Q: What does r²SCAN+D4 give for the (001) surface of Hf2Se3S3 (space group Pm)?
A: The surface energy is 0.1 J/m2.

Task: estimate the r2SCAN result for ZrNb5C5 (space group #8).
Answer: density 7.42 g/cm³, energy above competing phases -7 meV/atom, cohesive energy 7.65 eV/atom and states at Fermi level 0.29 per eV per atom

Q: What does rev-vdW-DF2 give for AgSbTe (space group #12)?
A: The density is 6.50 g/cm³, the energy above competing phases is 130 meV/atom and the states at Fermi level is 0.17 per eV per atom.

Q: What does HSE06 give for CsAgZrTe3 (space group #11)?
A: The computed band gap is 0.7 eV.

Q: What does RPBE give for the Gd2Zn (103) surface (space group #139) (slab: large)?
A: The adsorption energy of Cl by RPBE is -2.70 eV, the adsorption energy of OH by RPBE is -2.21 eV and the adsorption energy of Cl less that of OH by RPBE is -0.487 eV.

Q: What does r2SCAN give for Sr2TaN3 (space group #15)?
A: The shear modulus is 41 GPa and the Young's modulus is 104 GPa.

Q: What does r²SCAN+rVV10 give for In4Sb3Se (space group #121)?
A: The density is 5.44 g/cm³, the energy above competing phases is 103 meV/atom, the cohesive energy is 2.92 eV/atom and the states at Fermi level is 0.26 per eV per atom.

Task: estimate the r2SCAN result for Cs3BP2 (space group #15).
Answer: shear modulus 7 GPa and Young's modulus 18 GPa